Calculations on the (101) facet of Ge2Si (No. 141) (H-terminated 11.6 Å slab) with AM05 yield a valence band maximum below the vacuum level of 4.25 eV.